Calculated properties

Crystal  Symmetry  Case  Method  Remark  Result
Ge-I  -  Sn–As defect pair (Sn_Ge–As_Ge), at the measured lattice, charge +1, atom: Sn with 3 Ge at 2.58 to 2.59 Å and 1 As at 2.63 Å, part of the defect  HSE06 ΔSCF on r2SCAN geometries  such values missed their lab check, which had only other elements; one k-point can split like atoms by about 0.3 eV  Sn 3d core-level binding energy shift relative to substitutional Sn on the Ge site in charge state 0 0.55 eV
α-SnO  P4/nmm, tetragonal  vacancy–F defect pair (V_Sn–F_O), charge -1, atom: Sn with 3 O at 2.09 to 2.26 Å and 1 F at 2.34 Å, 2.3 Å from the defect  HSE06 ΔSCF on r2SCAN geometries  such values missed their lab check, which had only other elements  ΔEB(Sn 3d) relative to the perfect crystal -0.14 eV
monoclinic HfO2  P21/c, monoclinic  N–Sn defect pair (N_i–Sn_Hf), charge +1, atom: Sn with 7 O at 2.02 to 2.38 Å, part of the defect  PBEsol ΔSCF on r2SCAN geometries  such values missed their lab check, which had only other elements  Sn 3d core-level binding energy shift relative to substitutional Sn on the Hf site in charge state 0 0.41 eV
zinc-blende InP  F-43m  Sn on In's site next to a vacancy of In, charge -2, atom: Sn with 4 P at 2.49 to 2.55 Å, part of the defect  PBEsol ΔSCF on r2SCAN geometries  such values missed their lab check, which had only other elements; one k-point can split like atoms by about 0.3 eV  Sn 3d core-level binding energy shift relative to substitutional Sn on the In site in charge state +1 -0.83 eV